Calculated properties

At the HISS level, an N dangling bond (backed by two Si) near the interface of SiO2 on Si3N4 (model 2) (depth in a-Si3N4 = 2.9 Å, relative to interface 2) (remark: one site in one model; the same calculation in HSE06 missed its lab check) shows a trap energy ET − EV for the 0/-1 transition, with respect to the a-Si3N4 valence band of 1.67 eV.